When a rhodium atom occupying a gallium lattice site in monoclinic Ga2O3 (charge +1, spin 1/2, on the Ga site with 6 O at a mean 2.00 Å, about Cs symmetry, nucleus: O with 3 Ga at 1.90 to 2.13 Å and 1 Rh at 1.98 Å, 1.98 Å from the atom with the most spin) is calculated with HSE06, the a_iso(¹⁷O) is -1.27 MHz, the axial component of the ¹⁷O hyperfine tensor, (A∥ − A_iso)/2 is -5.39 MHz, the Voronoi atomic spin population ρ is 0.022 electrons and the site-projected net spin of p character (PAW sphere) is 0.012 electrons.

We ran r²SCAN on HSE06 geometries on a chromium atom occupying an aluminum lattice site in corundum (Al2O3) (charge +1, spin 1, about C1 symmetry, nucleus: O with 1 Cr at 1.84 Å and 3 Al at 1.89 to 2.04 Å, 1.84 Å from the atom with the most spin) (remark: in a test radical the isotropic part was over 25% off the all-electron value) and found that its a_iso(¹⁷O) is 1.75 MHz and its axial component of the ¹⁷O hyperfine tensor, (A∥ − A_iso)/2 is -3.58 MHz.

When a defect pair of a carbon atom occupying an oxygen lattice site and a niobium atom occupying a zirconium lattice site in monoclinic ZrO2 (charge -2, spin 1/2, on the O site with 4 Zr at a mean 2.21 Å, about C1 symmetry, nucleus: O with 2 Zr at 2.05 to 2.12 Å and 1 Nb at 2.10 Å, 2.1 Å from the atom with the most spin) is calculated with DD-PBE0 on HSE06 geometries, the a_iso(¹⁷O) is 3.75 MHz, the axial component of the ¹⁷O hyperfine tensor, (A∥ − A_iso)/2 is -2.45 MHz, the ¹⁷O NQCC is -1.52 MHz and the Voronoi atomic spin population ρ is 0.035 electrons.

When a selenium atom occupying an oxygen lattice site in monoclinic HfO2 (charge +3, spin 1/2, on the O site with 3 Hf at a mean 2.08 Å, about C1 symmetry, nucleus: O with 3 Hf at 2.07 to 2.16 Å, 2.53 Å from the atom with the most spin) is calculated with HSE06 (remark: this charge is never the stable one), the a_iso(¹⁷O) is -36.8 MHz, the axial component of the ¹⁷O hyperfine tensor, (A∥ − A_iso)/2 is -18.2 MHz, the ¹⁷O NQCC is 1.63 MHz, the η_Q is 0.75, the Voronoi atomic spin population ρ is 0.113 electrons and the site-projected net spin of s character (PAW sphere) is 0.005 electrons.

When a defect pair of a silicon atom occupying a hafnium lattice site and a tantalum atom occupying a hafnium lattice site in ordered Hf0.5Zr0.5O2 (space group Pc) (polar orthorhombic phase, Hf and Zr in alternate (001) planes, charge 0, spin 1/2, about C1 symmetry, nucleus: O with 1 Ta at 2.10 Å, 2 Zr at 2.15 to 2.20 Å and 1 Hf at 2.26 Å, 2.1 Å from the atom with the most spin) is calculated with PBEsol on HSE06 geometries (remark: this charge is never the stable one), the a_iso(¹⁷O) is 1.59 MHz, the axial component of the ¹⁷O hyperfine tensor, (A∥ − A_iso)/2 is -3.27 MHz and the Voronoi atomic spin population ρ is 0.040 electrons.

When a defect pair of an aluminum atom occupying a silicon lattice site and a lanthanum atom occupying a hafnium lattice site in hafnon (HfSiO4) (charge -1, spin 1/2, about C1 symmetry, nucleus: O with 1 Si at 1.64 Å and 2 Hf at 2.13 to 2.27 Å, 2.59 Å from the atom with the most spin) is calculated with r²SCAN on HSE06 geometries (remark: in a test radical the isotropic part was over 25% off the all-electron value), the a_iso(¹⁷O) is -12.9 MHz and the axial component of the ¹⁷O hyperfine tensor, (A∥ − A_iso)/2 is -4.25 MHz.

When a rhodium atom occupying a magnesium lattice site in rock-salt MgO (charge +2, spin 1/2, about D4h symmetry, nucleus: O with 6 Mg at 2.09 to 2.13 Å, 3.62 Å from the atom with the most spin, mean of 8 alike) is calculated with r²SCAN on HSE06 geometries (remark: in a test radical the isotropic part was over 25% off the all-electron value), the a_iso(¹⁷O) is -0.86 MHz and the axial component of the ¹⁷O hyperfine tensor, (A∥ − A_iso)/2 is -0.86 MHz.